Relaxed structures from a DFT study of an O vacancy near the interface of amorphous La2O3 on amorphous HfO2

They can include metastable forms and reference structures, such as a clean host or a free molecule. Learned potentials proposed many of the starting structures, and made any amorphous part.

A periodic cell (Hf40La36O133, charge +2), relaxed in r2SCAN:
209
Lattice="11 0 0 0 11 0 0 0 24.8596" pbc="T T T"
La 1.941 9.309 0.036
O 4.433 6.23 0.3
Hf 9.645 7.195 0.286
O 8.251 2.262 0.358
La 1.147 4.859 0.473
O 0.54 7.531 0.801
La 7.642 10.615 0.909
O 0.668 10.919 0.88
La 4.498 2 1.149
La 7.529 4.462 1.404
O 8.837 8.583 1.404
O 0.291 3.02 1.542
O 9.556 5.63 1.573
O 5.898 8.655 1.559
O 2.876 8.687 2.011
O 6.085 0.614 2.322
O 4.458 3.761 2.562
La 4.072 6.067 2.793
O 1.592 5.642 2.89
La 0.803 0.801 2.98
O 6.453 5.902 3.01
O 3.29 0.912 3.132
La 0.887 7.911 3.247
La 4.571 9.829 3.209
O 9.462 0.197 3.382
La 7.766 7.831 3.407
O 8.113 3.526 3.472
La 10.56 4.236 3.591
La 7.604 1.278 4.071
O 9.843 7.757 4.389
O 1.129 9.977 4.436
O 1.028 2.633 4.497
La 3.502 2.805 4.566
O 6.675 9.503 4.582
O 3.916 8.174 4.899
La 6.558 4.626 5.029
O 4.18 5.091 5.003
O 5.824 2.413 5.521
La 9.926 10.023 5.653
O 10.038 4.315 5.83
O 7.373 6.656 5.761
O 8.653 0.938 6.229
La 2.687 10.379 6.221
La 2.756 6.353 6.527
O 0.762 7.511 6.467
La 5.739 8.231 6.486
La 9.641 6.483 6.602
O 2.815 1.782 6.656
La 0.459 2.549 6.841
O 5.082 10.387 7.128
O 0.623 10.721 7.155
La 6.674 1.083 7.426
O 1.717 4.425 7.629
O 9.183 8.765 7.598
O 3.193 8.448 7.816
O 4.498 5.509 7.993
La 3.868 3.264 8.274
La 0.665 8.737 8.51
O 6.548 2.921 8.844
O 9.59 5.982 8.94
O 5.988 7.965 9.099
O 0.493 2.24 9.263
La 4.412 9.804 9.388
O 7.376 0.017 9.505
O 4.277 1.175 9.563
La 7.731 4.758 9.732
La 8.126 8.795 9.652
La 0.541 4.802 9.9
La 4.023 6.476 9.986
O 1.731 6.964 9.996
O 2.134 10.137 9.953
La 9.647 0.973 10.183
O 2.909 3.947 10.359
O 10.289 9.623 10.356
O 9.341 3.443 10.616
La 2.075 1.262 10.689
La 6.042 1.735 11.053
O 5.913 4.02 11.359
O 3.948 8.521 11.573
La 1.34 8.738 11.722
O 7.96 5.78 11.921
O 8.24 1.216 12.075
O 0.025 1.317 12.232
O 3.796 1.591 12.344
O 7.68 9.504 12.289
O 0.934 4.608 12.425
O 4.468 5.861 12.362
O 10.775 7.074 12.376
La 3.182 3.877 12.7
La 9.624 3.239 12.943
Hf 6.416 5.08 12.986
La 8.68 7.666 13.126
O 1.964 10.679 13.146
Hf 4.26 7.643 13.318
O 5.926 0.645 13.572
O 7.275 3.291 13.645
O 2.261 7.391 13.579
Hf 7.972 10.982 13.558
O 6.269 7.157 13.739
Hf 0.736 6.113 13.794
Hf 3.765 0.274 13.935
Hf 0.324 0.507 14.104
O 9.831 9.824 14.114
O 5.084 4.248 14.431
O 4.357 9.38 14.426
O 9.472 1.385 14.499
O 1.113 2.225 14.804
O 10.655 4.574 14.798
Hf 6.048 2.295 14.856
O 2.381 4.962 14.911
O 4.003 1.907 15.043
O 7.849 5.734 14.992
O 10.349 7.224 15.097
O 7.606 8.988 15.442
O 4.467 7.027 15.503
O 7.391 0.83 15.688
Hf 6.598 7.157 15.803
O 2.589 10.741 15.846
Hf 1.271 3.758 16.02
Hf 4.217 4.941 16.121
Hf 9.688 8.939 16.077
Hf 9.45 5.485 16.218
O 10.88 10.974 16.17
O 5.018 0.003 16.444
O 8.814 3.328 16.424
Hf 3.883 9.079 16.395
Hf 9.181 1.333 16.633
O 5.607 2.975 16.755
O 3.07 3.496 16.909
O 0.422 5.495 17.022
O 8.675 7.27 17.075
Hf 6.734 10.284 17.061
Hf 3.729 1.537 17.17
O 5.941 5.555 17.242
O 2.199 8.398 17.313
O 5.693 8.47 17.251
O 8.731 10.384 17.409
Hf 1.37 10.42 17.531
O 3.329 6.049 17.641
O 1.651 1.609 17.719
Hf 7.228 3.637 17.828
O 10.829 9.018 17.804
O 8.745 5.008 18.146
O 7.713 1.721 18.203
Hf 1.454 6.64 18.337
O 3.354 10.558 18.268
O 10.066 1.218 18.676
O 1.43 4.322 19.041
Hf 4.823 6.253 18.981
O 6.155 10.355 18.99
O 4.537 1.787 19.13
Hf 8.863 6.628 19.25
O 8.423 8.618 19.269
Hf 9.784 10.149 19.272
Hf 0.672 2.502 19.364
O 10.863 6.979 19.635
O 0.838 10.722 19.594
O 6.806 6.572 19.665
O 7.004 3.513 19.804
O 4.392 4.592 19.881
Hf 4.418 10.887 19.971
O 2.64 6.625 20.073
O 4.7 7.952 20.069
Hf 6.6 8.65 20.152
Hf 8.373 1.953 20.342
O 9.997 3.228 20.333
Hf 5.228 2.913 20.805
O 8.565 10.934 20.757
Hf 2.416 4.687 20.865
O 1.776 2.504 20.951
O 3.084 9.697 21.053
O 10.341 9.173 21.152
O 9.05 5.911 21.279
O 5.698 9.998 21.399
O 0.612 5.222 21.458
Hf 1.183 10.049 21.452
O 6.7 1.746 21.596
O 4.139 1.111 21.686
O 7.537 8.018 21.79
Hf 10.839 7.073 21.911
Hf 3.579 7.707 21.852
O 3.703 3.533 22.091
Hf 10.11 4.099 22.314
O 6.098 4.305 22.254
O 9.052 2.281 22.409
O 1.52 8.201 22.396
Hf 7.327 6.006 22.475
Hf 8.581 9.634 22.495
O 2.959 5.902 22.573
O 5.35 6.748 22.678
O 1.115 0.436 22.783
Hf 2.482 2.064 22.956
Hf 5.018 10.771 23.143
O 9.706 8.159 23.307
O 0.647 3.175 23.372
O 8.376 4.48 23.43
Hf 7.257 2.635 23.479
Hf 4.483 4.835 23.633
O 10.621 5.826 23.623
O 4.095 8.886 23.606
O 6.699 9.506 23.813
O 9.075 10.809 23.916
O 3.397 0.625 24.172
O 6.085 1.05 24.2
O 7.407 6.707 24.42
O 3.07 3.489 24.489
La 10.453 1.528 24.61
Hf 5.685 7.827 24.632
O 5.861 3.705 24.701

A periodic cell (Hf40La36O133, charge +1, net moment 1 μB), relaxed in r2SCAN:
209
Lattice="11 0 0 0 11 0 0 0 24.8596" pbc="T T T"
La 1.981 9.181 0.093
La 1.227 4.706 0.344
O 4.429 6.175 0.292
Hf 9.687 7.125 0.341
O 8.286 2.18 0.372
O 0.604 7.368 0.854
La 7.63 10.548 0.922
O 0.713 10.834 0.878
La 4.387 1.953 1.125
O 8.883 8.522 1.447
O 0.325 3.026 1.503
La 7.597 4.374 1.473
O 5.919 8.584 1.58
O 9.536 5.626 1.699
O 2.903 8.569 2.06
O 6.027 0.599 2.261
O 3.723 3.813 2.367
La 4.042 6.018 2.854
La 0.761 0.795 2.978
O 3.258 0.846 3.123
O 6.385 5.723 3.055
La 4.566 9.796 3.238
La 0.801 7.971 3.33
O 9.486 0.144 3.389
La 7.702 7.718 3.426
O 8.165 3.484 3.545
La 10.603 4.282 3.691
O 1.581 5.87 3.752
La 7.579 1.24 4.012
O 0.969 2.585 4.545
La 3.454 2.78 4.54
O 9.742 7.836 4.466
O 6.612 9.42 4.526
O 1.106 10.026 4.487
O 4.282 4.949 5.038
O 3.869 8.197 4.992
O 5.766 2.26 5.264
La 6.604 4.512 5.289
La 9.877 10.069 5.694
O 7.328 6.662 5.819
O 10.009 4.369 5.88
O 8.495 0.919 6.199
La 2.604 6.394 6.32
La 2.652 10.454 6.25
O 0.683 7.676 6.507
La 9.609 6.563 6.627
La 5.676 8.223 6.553
O 2.823 1.919 6.744
La 0.475 2.616 6.909
O 5.063 10.454 7.133
O 0.566 10.867 7.203
La 6.565 1.219 7.407
O 1.66 4.551 7.65
O 9.113 8.831 7.664
O 6.457 3.526 7.945
O 4.335 5.837 7.876
O 3.071 8.679 7.866
La 3.904 3.494 8.253
La 0.646 8.833 8.549
O 9.598 6.015 8.95
O 5.913 8.118 9.11
O 0.467 2.39 9.333
La 4.363 9.976 9.393
O 7.399 0.235 9.539
O 4.464 1.381 9.554
La 7.688 4.809 9.551
La 8.054 8.917 9.693
La 0.562 4.941 9.902
La 3.966 6.64 9.947
O 1.684 7.089 10.025
O 2.08 10.323 10.02
La 9.696 0.979 10.181
O 2.881 4.064 10.358
O 10.237 9.599 10.43
O 9.031 3.311 10.547
La 2.121 1.446 10.687
O 5.868 4.089 11.128
La 6.143 1.774 11.278
O 3.91 8.598 11.573
O 7.862 5.91 11.757
La 1.299 8.841 11.778
O 8.36 1.148 12.148
O 0.09 1.367 12.233
O 4.423 5.9 12.324
O 7.618 9.515 12.334
O 3.846 1.641 12.366
O 0.913 4.613 12.423
O 10.786 7.069 12.368
La 3.158 3.93 12.725
Hf 6.362 5.136 12.815
La 9.6 3.23 12.877
La 8.675 7.654 13.091
O 2.017 10.71 13.229
Hf 4.234 7.695 13.312
O 7.195 3.298 13.36
O 6.019 0.752 13.608
O 2.235 7.43 13.579
Hf 8.024 10.943 13.627
O 6.232 7.178 13.674
Hf 0.731 6.127 13.814
Hf 3.846 0.353 13.982
Hf 0.384 0.57 14.135
O 9.857 9.85 14.123
O 4.404 9.426 14.423
O 5.201 4.349 14.458
O 9.557 1.494 14.563
O 1.315 2.234 14.727
O 10.611 4.514 14.766
O 7.895 5.814 14.849
Hf 6.268 2.43 14.94
O 2.369 4.982 14.9
O 4.182 1.962 15.076
O 10.329 7.21 15.051
O 7.643 8.937 15.444
O 4.45 7.042 15.472
O 7.468 0.752 15.691
Hf 6.558 7.114 15.735
O 2.695 10.833 15.896
Hf 1.199 3.702 16.014
O 8.146 3.301 16.106
Hf 4.159 4.903 16.108
Hf 9.722 8.91 16.066
Hf 9.395 5.422 16.151
O 10.95 10.986 16.184
Hf 3.928 9.088 16.403
O 5.099 10.986 16.491
Hf 9.214 1.393 16.687
O 5.487 2.998 16.846
O 2.985 3.458 16.89
O 0.403 5.583 16.933
Hf 6.8 10.217 17.047
O 8.709 7.186 17.071
Hf 3.78 1.524 17.161
O 5.944 5.559 17.192
O 2.22 8.38 17.227
O 5.727 8.421 17.232
O 8.795 10.399 17.417
Hf 1.422 10.373 17.542
O 3.342 6.042 17.625
O 10.854 8.95 17.765
O 1.769 1.485 17.876
Hf 7.112 3.668 17.865
O 8.8 4.859 18.067
O 7.808 1.79 18.218
Hf 1.44 6.605 18.299
O 3.438 10.406 18.281
O 10.106 1.137 18.808
O 1.434 4.432 19
Hf 4.834 6.255 18.956
O 6.242 10.302 18.991
O 4.607 1.713 19.142
Hf 8.898 6.529 19.185
Hf 0.645 2.582 19.259
O 8.486 8.528 19.252
Hf 9.834 10.068 19.291
O 6.849 6.519 19.605
O 10.871 6.931 19.639
O 0.891 10.488 19.581
O 4.459 4.563 19.834
O 7.045 3.472 19.873
Hf 4.477 10.812 19.956
O 2.701 6.621 20.07
O 4.768 7.929 20.086
Hf 6.673 8.601 20.152
Hf 8.416 1.899 20.344
O 9.988 3.237 20.333
Hf 5.268 2.859 20.798
Hf 2.45 4.681 20.834
O 8.576 10.844 20.77
O 1.772 2.543 20.86
O 3.148 9.652 21.119
O 10.355 9.105 21.202
O 9.069 5.849 21.281
O 5.76 9.955 21.406
O 0.65 5.187 21.481
Hf 1.223 9.958 21.463
O 6.726 1.69 21.616
O 4.151 1.06 21.672
O 7.575 7.949 21.8
Hf 10.837 7.018 21.923
Hf 3.619 7.653 21.857
O 3.734 3.505 22.031
Hf 10.12 4.045 22.301
O 6.13 4.239 22.311
O 9.083 2.217 22.424
O 1.547 8.122 22.411
Hf 7.368 5.947 22.512
Hf 8.602 9.57 22.517
O 2.996 5.846 22.58
O 1.11 0.422 22.71
O 5.39 6.685 22.685
Hf 2.513 2 22.856
Hf 5.03 10.708 23.136
O 0.668 3.125 23.36
O 9.727 8.092 23.356
Hf 7.271 2.573 23.503
O 8.407 4.411 23.45
Hf 4.523 4.775 23.63
O 10.635 5.75 23.646
O 4.121 8.82 23.633
O 6.712 9.44 23.832
O 9.088 10.741 23.947
O 3.39 0.572 24.142
O 6.081 0.995 24.195
O 3.092 3.389 24.382
O 7.435 6.642 24.452
La 10.486 1.443 24.582
Hf 5.701 7.754 24.657
O 5.866 3.643 24.776

A periodic cell (Hf40La36O133), relaxed in r2SCAN:
209
Lattice="11 0 0 0 11 0 0 0 24.8596" pbc="T T T"
La 1.972 9.178 0.086
La 1.222 4.714 0.311
O 4.427 6.172 0.293
Hf 9.672 7.128 0.339
O 8.276 2.175 0.367
O 0.592 7.367 0.857
La 7.612 10.555 0.907
O 0.708 10.837 0.872
La 4.371 1.951 1.103
O 8.873 8.532 1.444
O 0.318 3.038 1.496
La 7.585 4.365 1.47
O 5.909 8.576 1.581
O 9.504 5.643 1.717
O 2.894 8.571 2.056
O 6.014 0.601 2.257
O 3.739 3.807 2.369
La 4.043 6.015 2.851
La 0.759 0.796 2.973
O 3.251 0.843 3.124
O 6.383 5.72 3.056
La 4.562 9.793 3.232
La 0.799 7.969 3.328
O 9.493 0.152 3.407
La 7.703 7.715 3.418
O 8.159 3.473 3.543
La 10.601 4.281 3.681
O 1.581 5.87 3.748
La 7.569 1.229 4.013
O 0.971 2.588 4.541
La 3.458 2.78 4.537
O 9.741 7.841 4.467
O 6.618 9.426 4.515
O 1.108 10.024 4.484
O 4.283 4.947 5.042
O 3.883 8.192 4.985
O 5.766 2.258 5.266
La 6.606 4.509 5.293
La 9.878 10.071 5.696
O 7.329 6.663 5.817
O 10.008 4.373 5.873
O 8.486 0.915 6.201
La 2.655 10.466 6.246
La 2.613 6.401 6.331
O 0.683 7.671 6.51
La 9.611 6.565 6.632
La 5.686 8.232 6.552
O 2.825 1.923 6.744
La 0.481 2.628 6.912
O 5.072 10.46 7.129
O 0.57 10.871 7.2
La 6.567 1.227 7.421
O 1.669 4.551 7.642
O 9.111 8.829 7.665
O 3.07 8.7 7.847
O 6.465 3.541 7.93
O 4.335 5.843 7.887
La 3.905 3.5 8.261
La 0.653 8.837 8.552
O 9.612 6.015 8.953
O 5.918 8.123 9.107
O 0.475 2.397 9.331
La 4.365 9.976 9.395
O 7.409 0.235 9.54
O 4.48 1.383 9.546
La 7.694 4.816 9.561
La 8.057 8.924 9.708
La 0.577 4.951 9.926
La 3.986 6.625 9.976
O 1.706 7.091 10.014
O 2.089 10.328 10.019
La 9.704 0.982 10.191
O 2.888 4.067 10.362
O 10.243 9.601 10.419
O 9.031 3.312 10.544
La 2.127 1.453 10.697
O 5.876 4.105 11.125
La 6.15 1.787 11.296
O 3.926 8.589 11.572
O 7.862 5.92 11.754
La 1.312 8.839 11.787
O 8.365 1.152 12.153
O 0.096 1.362 12.219
O 4.424 5.899 12.345
O 7.635 9.518 12.339
O 3.854 1.645 12.359
O 0.931 4.623 12.424
O 10.809 7.067 12.363
La 3.151 3.924 12.772
Hf 6.367 5.146 12.832
La 9.605 3.233 12.882
La 8.694 7.651 13.1
O 2.029 10.713 13.223
Hf 4.245 7.702 13.33
O 7.19 3.299 13.351
O 6.023 0.757 13.604
O 2.243 7.463 13.586
Hf 8.036 10.949 13.641
O 6.244 7.18 13.684
Hf 0.746 6.14 13.844
Hf 3.858 0.363 13.987
Hf 0.397 0.57 14.138
O 9.872 9.863 14.115
O 4.424 9.44 14.419
O 5.212 4.372 14.479
O 9.581 1.508 14.561
O 1.349 2.24 14.676
O 10.614 4.52 14.736
O 7.914 5.811 14.841
O 2.374 5.019 14.897
Hf 6.277 2.44 14.954
O 10.337 7.23 15.029
O 4.188 1.984 15.062
O 7.662 8.95 15.444
O 4.465 7.063 15.483
O 7.488 0.781 15.68
Hf 6.585 7.105 15.754
O 2.724 10.855 15.897
Hf 1.125 3.648 16.017
O 8.098 3.337 16.089
Hf 4.112 4.911 16.107
Hf 9.735 8.902 16.061
Hf 9.392 5.34 16.174
O 10.986 10.978 16.181
Hf 3.962 9.093 16.407
O 5.124 0.009 16.489
Hf 9.284 1.452 16.702
O 5.463 2.998 16.859
O 2.938 3.445 16.877
O 0.395 5.638 16.895
Hf 6.836 10.25 17.041
O 8.7 7.154 17.056
Hf 3.779 1.528 17.155
O 5.935 5.564 17.203
O 2.237 8.381 17.182
O 5.766 8.439 17.234
O 8.831 10.417 17.417
Hf 1.448 10.343 17.536
O 3.34 6.053 17.634
O 10.862 8.919 17.754
Hf 7.09 3.668 17.873
O 1.82 1.424 17.95
O 8.754 4.86 18.097
O 7.846 1.806 18.207
Hf 1.419 6.597 18.289
O 3.475 10.347 18.274
O 10.117 1.111 18.887
O 1.43 4.504 18.991
Hf 4.833 6.261 18.958
O 6.259 10.322 18.989
O 4.615 1.701 19.138
Hf 0.597 2.619 19.16
Hf 8.889 6.535 19.174
O 8.477 8.53 19.229
Hf 9.847 10.05 19.284
O 6.846 6.523 19.629
O 10.859 6.939 19.65
O 0.911 10.402 19.565
O 4.459 4.563 19.828
O 7.034 3.451 19.877
Hf 4.481 10.802 19.943
O 2.712 6.642 20.088
O 4.771 7.952 20.075
Hf 6.677 8.616 20.145
Hf 8.425 1.888 20.334
O 9.969 3.257 20.32
O 1.756 2.6 20.821
Hf 5.258 2.849 20.79
Hf 2.435 4.68 20.818
O 8.562 10.823 20.767
O 3.158 9.66 21.149
O 10.347 9.106 21.214
O 9.064 5.852 21.285
O 5.764 9.964 21.405
O 0.646 5.201 21.493
Hf 1.224 9.952 21.459
O 6.72 1.686 21.622
O 4.138 1.064 21.656
Hf 3.608 7.645 21.843
O 7.575 7.955 21.798
Hf 10.823 7.023 21.921
O 3.735 3.512 22.025
Hf 10.108 4.045 22.279
O 6.125 4.24 22.308
O 9.084 2.211 22.419
O 1.539 8.123 22.417
Hf 7.36 5.948 22.499
Hf 8.595 9.576 22.512
O 2.985 5.846 22.594
O 1.088 0.44 22.678
O 5.382 6.688 22.678
Hf 2.49 2.015 22.813
Hf 5.007 10.709 23.124
O 0.656 3.131 23.349
O 8.397 4.405 23.439
O 9.722 8.1 23.364
Hf 7.261 2.572 23.49
Hf 4.515 4.776 23.617
O 4.114 8.821 23.643
O 10.616 5.751 23.654
O 6.701 9.44 23.833
O 9.08 10.746 23.949
O 3.365 0.577 24.12
O 6.06 0.993 24.191
O 3.08 3.39 24.369
O 7.429 6.64 24.444
La 10.48 1.448 24.57
Hf 5.693 7.755 24.65
O 5.857 3.637 24.772

A periodic cell (Hf40La36O133, charge -1, net moment 1 μB), relaxed in r2SCAN:
209
Lattice="11 0 0 0 11 0 0 0 24.8596" pbc="T T T"
La 1.964 9.175 0.08
La 1.222 4.714 0.292
O 4.421 6.159 0.298
Hf 9.666 7.131 0.338
O 8.267 2.163 0.368
O 0.588 7.364 0.864
La 7.599 10.555 0.885
O 0.696 10.829 0.881
La 4.372 1.947 1.09
O 8.871 8.541 1.446
O 0.31 3.044 1.5
La 7.589 4.354 1.455
O 5.902 8.552 1.598
O 9.485 5.66 1.739
O 2.887 8.57 2.059
O 6.007 0.591 2.257
O 3.742 3.799 2.375
La 4.045 6.007 2.845
La 0.761 0.795 2.974
O 3.249 0.837 3.135
O 6.384 5.708 3.055
La 4.56 9.786 3.231
La 0.796 7.965 3.323
O 9.505 0.156 3.437
La 7.705 7.705 3.408
O 8.158 3.46 3.537
La 10.599 4.279 3.675
O 1.582 5.869 3.754
La 7.565 1.217 4.011
O 0.974 2.589 4.543
La 3.46 2.777 4.538
O 9.738 7.84 4.471
O 6.621 9.42 4.517
O 1.108 10.018 4.485
O 4.287 4.947 5.044
O 3.884 8.196 4.994
O 5.768 2.253 5.265
La 6.611 4.502 5.283
La 9.876 10.067 5.699
O 7.327 6.655 5.817
O 9.999 4.367 5.869
O 8.475 0.906 6.204
La 2.654 10.463 6.245
La 2.616 6.399 6.337
O 0.68 7.662 6.518
La 9.609 6.56 6.635
La 5.692 8.233 6.552
O 2.827 1.919 6.745
La 0.483 2.629 6.915
O 5.071 10.456 7.131
O 0.568 10.866 7.201
La 6.562 1.226 7.428
O 1.67 4.545 7.637
O 9.102 8.82 7.668
O 3.058 8.708 7.846
O 6.461 3.538 7.937
O 4.327 5.84 7.9
La 3.901 3.497 8.272
La 0.649 8.834 8.558
O 9.62 6 8.951
O 5.91 8.127 9.105
O 0.481 2.393 9.333
La 4.353 9.971 9.4
O 7.416 0.239 9.539
O 4.481 1.376 9.549
La 7.695 4.813 9.571
La 8.046 8.928 9.719
La 0.575 4.946 9.946
La 3.988 6.614 9.999
O 1.708 7.086 10.016
O 2.081 10.323 10.026
La 9.707 0.983 10.201
O 2.892 4.071 10.368
O 10.238 9.593 10.419
O 9.045 3.32 10.557
La 2.125 1.447 10.718
O 5.881 4.104 11.135
La 6.151 1.788 11.312
O 3.92 8.578 11.579
O 7.833 5.954 11.727
La 1.307 8.83 11.797
O 8.365 1.149 12.157
O 0.097 1.356 12.213
O 7.625 9.521 12.324
O 3.858 1.65 12.358
O 0.936 4.607 12.43
O 4.426 5.896 12.361
O 10.809 7.042 12.353
La 3.159 3.918 12.8
Hf 6.374 5.155 12.848
La 9.614 3.216 12.904
La 8.695 7.655 13.092
O 2.038 10.72 13.201
O 7.191 3.297 13.353
Hf 4.242 7.701 13.352
O 6.024 0.755 13.607
O 2.234 7.461 13.593
Hf 8.043 10.937 13.645
O 6.245 7.194 13.687
Hf 0.742 6.127 13.852
Hf 3.86 0.365 13.995
Hf 0.409 0.554 14.146
O 9.88 9.845 14.059
O 4.426 9.444 14.424
O 5.212 4.375 14.483
O 9.59 1.49 14.562
O 1.329 2.242 14.689
O 10.611 4.513 14.739
O 7.903 5.798 14.809
O 2.368 5.017 14.902
Hf 6.275 2.438 14.96
O 10.325 7.219 15.014
O 4.184 2.001 15.051
O 7.671 8.97 15.423
O 4.47 7.061 15.488
O 7.502 0.783 15.674
Hf 6.598 7.119 15.76
O 2.73 10.887 15.875
Hf 1.121 3.644 16.047
Hf 9.749 8.9 16.049
O 8.1 3.341 16.082
Hf 4.114 4.923 16.117
O 10.965 10.898 16.13
Hf 9.372 5.326 16.167
Hf 3.955 9.133 16.422
O 5.141 0.038 16.488
Hf 9.298 1.432 16.71
O 5.462 3 16.858
O 2.943 3.447 16.88
O 0.378 5.638 16.894
O 8.64 7.135 17.026
Hf 6.851 10.268 17.052
Hf 3.757 1.522 17.153
O 5.929 5.571 17.21
O 2.26 8.355 17.174
O 5.774 8.463 17.223
O 8.861 10.401 17.408
O 3.323 6.046 17.643
Hf 1.412 10.312 17.556
O 10.891 8.747 17.722
O 1.782 1.438 17.928
Hf 7.09 3.658 17.872
O 8.747 4.857 18.096
O 7.836 1.784 18.187
Hf 1.386 6.656 18.265
O 3.485 10.361 18.268
O 10.096 1.153 18.946
O 1.417 4.505 18.99
Hf 4.821 6.274 18.958
O 6.254 10.335 18.992
O 4.594 1.701 19.143
Hf 0.585 2.626 19.169
Hf 8.88 6.54 19.171
O 8.484 8.525 19.216
Hf 9.938 10.023 19.249
O 6.841 6.529 19.641
O 1.02 10.328 19.581
O 10.849 6.92 19.673
O 4.464 4.575 19.833
O 7.034 3.431 19.867
Hf 4.47 10.798 19.951
O 2.705 6.658 20.086
O 4.773 7.973 20.071
Hf 6.693 8.629 20.138
Hf 8.451 1.865 20.325
O 9.959 3.283 20.337
O 1.749 2.6 20.825
Hf 5.258 2.845 20.784
Hf 2.427 4.688 20.8
O 8.583 10.818 20.767
O 10.35 9.081 21.218
O 3.179 9.674 21.221
O 9.056 5.851 21.296
O 5.78 9.973 21.409
O 0.65 5.198 21.515
Hf 1.209 9.95 21.485
O 6.717 1.686 21.624
O 4.137 1.072 21.662
Hf 3.604 7.649 21.839
O 7.572 7.963 21.808
Hf 10.822 7.024 21.921
O 3.73 3.517 22.015
Hf 10.098 4.047 22.283
O 6.125 4.239 22.305
O 9.085 2.206 22.428
O 1.546 8.108 22.427
Hf 7.358 5.952 22.501
Hf 8.613 9.58 22.481
O 2.988 5.846 22.596
O 1.077 0.46 22.693
O 5.383 6.688 22.685
Hf 2.487 2.014 22.805
Hf 4.993 10.691 23.121
O 0.65 3.135 23.359
O 8.385 4.399 23.449
O 9.729 8.103 23.372
Hf 7.254 2.564 23.477
Hf 4.511 4.775 23.603
O 10.602 5.746 23.672
O 4.108 8.807 23.666
O 6.678 9.435 23.849
O 9.069 10.746 23.936
O 3.356 0.569 24.127
O 6.047 0.988 24.186
O 3.08 3.386 24.366
O 7.431 6.639 24.452
La 10.476 1.443 24.561
Hf 5.687 7.747 24.656
O 5.851 3.631 24.77
